hydroxylated (-111) surface of monoclinic ZrO₂ (2.3 terminal OH/nm², 2.3 bridging OH/nm², 2.3 H₂O/nm²), surface O atom (bonded to H and Zr, and to In of the adsorbate; level with the adsorbate-free surface's top heavy atom) beside the adsorbed product of the step O-H* + InMe3 → O-InMe2* + CH4, 0.75 nm⁻² coverage; r²SCAN+rVV10 (remark: the product may have lower forms); O-H bond distance: 0.97 Å; O-Zr bond distance: 2.18 Å; r(O_surf–In_ads): 2.14 Å
fluorine-passivated anatase TiO₂(101), 5.2 terminal + 5.2 bridging F per nm², O atom (bonded to H and C; donating an H bond to F) of intact adsorbed HCOOH, 0.86 nm⁻² coverage; r²SCAN+rVV10; O-H bond distance: 0.99 Å; O-C bond distance: 1.30 Å; H···F distance of the donated hydrogen bond: 1.79 Å; height above the topmost non-hydrogen atom of the adsorbate-free surface: 1.6 Å
hydroxylated w-ZnO(0001) with a bridging OH coverage of 5.6 nm⁻², surface O atom (bonded to H and Zn, and to Al of the adsorbate; donating an H bond to O; 0.7 Å above the adsorbate-free surface's top heavy atom) beside reacted AlMe3 (split into C2H6Al (on O) and CH3 (on Zn)), 0.92 nm⁻² coverage; r²SCAN+rVV10 (remark: the slab has an unscreened polarization field; other products may be lower); O-H bond distance: 0.99 Å; O-Zn bond distance: 1.98 Å; r(O_surf–Al_ads): 1.79 Å; H···O distance of the donated hydrogen bond: 1.72 Å
surface-hydroxylated (0001) α-Al₂O₃ (areal density of bridging OH = 15.3 nm⁻²), O atom (in C4H13AlNO; bonded to H and Al; accepting an H bond from O) of the adsorbed product of the step O-AlH2(NEtMe2)* + H2O → O-AlH(OH)(NEtMe2)* + H2 (earlier: AlH3(NEtMe2) binds at O-H and loses H as H2), 0.73 nm⁻² coverage; r²SCAN+rVV10 (remark: the product may have lower forms); O-H bond distance: 0.96 Å; O-Al bond distance: 1.85 Å; H···acceptor distance of the hydrogen bond accepted from O: 1.88 Å; height above the topmost non-hydrogen atom of the adsorbate-free surface: 2.2 Å